Task: estimate the DFT (r2SCAN) result for the (112) surface of BaLa2S2F4 (I4/mmm).
Answer: γ_surf 0.58 J m-2